First-principles data

clean Ru(0001), full inhibitor layer of benzaldehyde (bound by benzaldehyde → C7H5O* + ½ H2), inhibitor coverage 2.5 nm⁻² (molecules), 1.57 nm² cell by r2SCAN+rVV10 (remark: this method missed its lab check on layers' densities and losses) => mean ΔE_rxn per molecule -2.81 eV, adsorption reaction energy of the weakest-bound molecule in the layer (negative = exothermic) -1.44 eV
non-crystalline Al2O3 with 7.2 surface OH groups per square nanometer, full inhibitor layer of pyrrole (bound by pyrrole + OH* → C4H4N* + H2O), inhibitor coverage 2.7 nm⁻² (molecules), 1.11 nm² cell by ωB97M-V//r2SCAN+rVV10 (remark: r2SCAN+rVV10 missed its lab check on layers' densities and losses; one patch of a glass that a learned potential made; sensitive to the site; the slab has a lower form; this layer may not form) => mean ΔE_rxn per molecule 0.10 eV, adsorption reaction energy of the weakest-bound molecule in the layer (negative = exothermic) 0.14 eV
clean W(110), full inhibitor layer of (3-aminopropyl)triethoxysilane (bound by APTES → SiC7H18NO2* + C2H5O*), inhibitor coverage 1.3 nm⁻² (molecules), 1.48 nm² cell by r2SCAN+rVV10 (remark: this method missed its lab check on layers' densities and losses) => mean ΔE_rxn per molecule -3.58 eV, adsorption reaction energy of the weakest-bound molecule in the layer (negative = exothermic) -2.99 eV
clean Cu(111), full inhibitor layer of methoxytrimethylsilane (bound by SiMe3(OMe) → SiC4H11O* + ½ H2), inhibitor coverage 2.7 nm⁻² (molecules), 1.48 nm² cell by RPBE//r2SCAN+rVV10 (remark: r2SCAN+rVV10 missed its lab check on layers' densities and losses; the full layer is bonded otherwise than a lone molecule; the full layer is unfavourable at 200 °C and 100 Pa; this layer may not form) => mean ΔE_rxn per molecule 1.79 eV, adsorption reaction energy of the weakest-bound molecule in the layer (negative = exothermic) 2.04 eV
amorphous SiO2 with 4.1 Si-CH3 groups/nm², full inhibitor layer of aniline (bound by aniline → C6H6N* + H*, opening a bond of the surface), inhibitor coverage 2.8 nm⁻² (molecules), 1.45 nm² cell by rev-vdW-DF2//r2SCAN+rVV10 (remark: r2SCAN+rVV10 missed its lab check on layers' densities and losses; one patch of a glass that a learned potential made; sensitive to the site; the slab may have a lower form; this layer may not form) => mean ΔE_rxn per molecule -0.60 eV, adsorption reaction energy of the weakest-bound molecule in the layer (negative = exothermic) -0.09 eV
clean Pt(111), full inhibitor layer of butanethiol (bound by BuSH → C4H9S* + ½ H2), inhibitor coverage 5.4 nm⁻² (molecules), 1.67 nm² cell by RPBE//r2SCAN+rVV10 (remark: r2SCAN+rVV10 missed its lab check on layers' densities and losses) => mean ΔE_rxn per molecule -0.06 eV, adsorption reaction energy of the weakest-bound molecule in the layer (negative = exothermic) 0.63 eV
a-Si3N4 with an areal density of 4.3 per nm² for NH2 and 4.3 per nm² for NH, full inhibitor layer of pivalic acid (bound by tBuCOOH + NH2* → C5H9O2* + NH3), inhibitor coverage 3.4 nm⁻² (molecules), 1.16 nm² cell by optB88-vdW//r2SCAN+rVV10 (remark: r2SCAN+rVV10 missed its lab check on layers' densities and losses; one patch of a glass that a learned potential made; the slab has a lower form) => mean ΔE_rxn per molecule -0.76 eV, adsorption reaction energy of the weakest-bound molecule in the layer (negative = exothermic) -0.53 eV
clean Mo(110), full inhibitor layer of 3-hexyne (bound by hexyne → C6H9* + ½ H2), inhibitor coverage 3.3 nm⁻² (molecules), 1.54 nm² cell by rev-vdW-DF2//r2SCAN+rVV10 (remark: r2SCAN+rVV10 missed its lab check on layers' densities and losses) => mean ΔE_rxn per molecule -3.06 eV, adsorption reaction energy of the weakest-bound molecule in the layer (negative = exothermic) -2.37 eV
non-crystalline HfO2 with 6.7 surface OH groups per square nanometer, full inhibitor layer of butanoic acid (bound by nPrCOOH + OH* → C4H7O2* + H2O), inhibitor coverage 5.0 nm⁻² (molecules), 1.19 nm² cell by HSE06-D3(BJ)//r2SCAN+rVV10 (remark: r2SCAN+rVV10 missed its lab check on layers' densities and losses; one patch of a glass that a learned potential made) => mean ΔE_rxn per molecule -0.69 eV, adsorption reaction energy of the weakest-bound molecule in the layer (negative = exothermic) -0.24 eV
bare TiN(100), full inhibitor layer of butylamine (bound by BuNH2 → C4H10N* + ½ H2), 1.78 nm² cell, 5.6 molecules per nm² by r2SCAN+rVV10 (remark: this method missed its lab check on layers' densities and losses) => mean ΔE_rxn per molecule -0.99 eV, adsorption reaction energy of the weakest-bound molecule in the layer (negative = exothermic) -1.20 eV
non-crystalline Ta2O5 with 4.7 surface OH groups per square nanometer, full inhibitor layer of trimethoxy(propyl)silane (bound by Si(nPr)(OMe)3 + H* → SiC5H13O2* + CH4O), inhibitor coverage 1.6 nm⁻² (molecules), 1.27 nm² cell by HSE06-D3(BJ)//r2SCAN+rVV10 (remark: r2SCAN+rVV10 missed its lab check on layers' densities and losses; one patch of a glass that a learned potential made; the slab has a lower form) => mean ΔE_rxn per molecule -1.36 eV, adsorption reaction energy of the weakest-bound molecule in the layer (negative = exothermic) -1.15 eV